Computed values

1. the reaction (CH3)2NNH2* → N(CH3)2* + NH2* on Ir(111) precovered with 1.9 (MeCp) per nm², 1.61 nm² cell: harmonic transition-state theory on rev-vdW-DF2 (remark: this method missed its lab check on clean surfaces' barriers; may be too fast, as any rise to the separated fragments isn't counted) log10 of the rate constant of the forward reaction in s⁻¹ at 200 °C 9.8, log10 of the rate constant of the forward reaction in s⁻¹ at 300 °C 10.2, log10 of the rate constant of the forward reaction in s⁻¹ at 400 °C 10.5
2. gallium nitride (space group P6_3mc, No. 186), Y substituting for Ga at an a-type threading edge dislocation (TED), Burgers vector 1/3⟨11-20⟩, line along [0001], glide plane (1-100), core structure: 5/7 ring, one defect per 10.4 Å of line: HSE06 on r2SCAN geometries (remark: the same calculation in r2SCAN missed its lab check in Si) segregation energy to the dislocation with EF at VBM + 1.6 eV, sign chosen so that positive means attraction 1.82 eV, segregation energy to the dislocation with EF at VBM + 2.8 eV, sign chosen so that positive means attraction 2.37 eV